{"formula": "Hf2Au2Sn", "sg": "P42/mnm", "xc": "DFT-r2SCAN", "net magnetic moment [μB/atom]": 0.10}
{"formula": "Ruddlesden-Popper MnO4Sr2", "case": "start: r²SCAN", "xc": "spin-polarised G0W0@r2SCAN", "margin from the conduction edge up to the lowest empty d level by G0W0 from r2SCAN [eV]": 0.00}